First-principles data

Q: What does DFT (r2SCAN) give for NaCaAs (P4/nmm)?
A: The density is 3.11 g cm⁻³, the energy relative to competing phases is 37 meV atom⁻¹ and the cohesive energy of the solid is 3.03 eV/atom.

Task: estimate the DFT (r2SCAN) result for tetragonal MoPdAg2 intermetallic (No. 129).
Answer: density 10.81 g cm⁻³, energy relative to competing phases 208 meV atom⁻¹, cohesive energy of the solid 3.72 eV/atom and DOS at the Fermi level 0.62 per eV per atom

Task: estimate the r2SCAN+U+rVV10 result for W$_{2}$MoO$_{7}$ (P1).
Answer: density 8.08 g cm⁻³ and energy relative to competing phases 23 meV atom⁻¹

Task: estimate the DFT (r2SCAN) result for Ca$_{3}$Co$_{5}$AlSi$_{6}$ (Pmm2).
Answer: density 4.45 g cm⁻³, cohesive energy of the solid 4.58 eV/atom and DOS at the Fermi level 0.449 per eV per atom

Q: What does r2SCAN+rVV10 give for Ta7BiP (C2/m)?
A: The density is 14.51 g cm⁻³, the energy relative to competing phases is 112 meV atom⁻¹, the cohesive energy of the solid is 7.36 eV/atom and the DOS at the Fermi level is 0.62 per eV per atom.

Q: What does rev-vdW-DF2 give for YInTeSe (R3m)?
A: The density is 5.54 g cm⁻³ and the energy relative to competing phases is 33 meV atom⁻¹.

Q: What does DFT (r2SCAN) give for Ag2ScRuO5 (P21/c)?
A: The density is 6.28 g cm⁻³, the energy relative to competing phases is 46 meV atom⁻¹ and the cohesive energy of the solid is 4.87 eV/atom.

Task: estimate the r2SCAN+rVV10 result for La$_{2}$SnO$_{4}$ (C2/c).
Answer: density 5.98 g cm⁻³, energy relative to competing phases 36 meV atom⁻¹ and cohesive energy of the solid 6.43 eV/atom

Task: estimate the DFT (r2SCAN) result for Sc$_{3}$Ge (I-4).
Answer: density 3.92 g cm⁻³, energy relative to competing phases 58 meV atom⁻¹, cohesive energy of the solid 4.55 eV/atom and DOS at the Fermi level 0.75 per eV per atom

Task: estimate the DFT (r2SCAN) result for Ga2TiO5 (C2/c).
Answer: density 5.48 g cm⁻³ and cohesive energy of the solid 5.56 eV/atom

Task: estimate the DFT (r2SCAN) result for GeTaN$_{3}$ (C2/m).
Answer: density 7.79 g cm⁻³, energy relative to competing phases 80 meV atom⁻¹ and cohesive energy of the solid 5.92 eV/atom

Task: estimate the DFT (r2SCAN) result for CaCdVO$_{3}$Te (P2$_{1}$).
Answer: density 4.40 g cm⁻³, energy relative to competing phases 64 meV atom⁻¹ and cohesive energy of the solid 4.92 eV/atom